Ta7Co in Pm-3
functional: N12-SX
computed band gap: 0.00 eV

monoclinic Fe2Pd3Ni3 in No. 6, -0.75% (001) biaxial strain
functional: GGA-PBEsol
computed band gap: 0.00 eV